MS1 run on SnPbS₂ [R3̄m], biaxially strained by +0.5% in the (0001) plane finished: E_strain = 0.296 meV per atom, average in-plane stress (tensile positive) = 0.427 GPa
HSE06 run on Au4Ge4BiSb3 [P3m1] finished: calculated band-gap energy = 0.00 eV
TASK run on Ruddlesden-Popper distrontium titanate, strained +2.4% in shear between [110] and [001] finished: calculated direct band gap = 2.967 eV
HSE06 run on Ag₂CsCl₃ [Immm] finished: calculated direct band gap = 3.652 eV
HSE06+D3(BJ) run on scandium oxyiodide [C2/m] finished: V/N = 21.3 Å^3/atom
LDA run on 1T-HfSe2 [P-3m1], at 1 GPa finished: minimum optical phonon frequency ω_min at the Γ point (imaginary modes negative) = 107.7 cm-1
PBEsol run on IrKS₂ [R3̄m] (remark: without LO-TO splitting) finished: highest optical phonon frequency at Γ = 343 cm-1
r2SCAN run on ZnLiCsS₂ [C2/c] finished: static dielectric constant κ = 9.1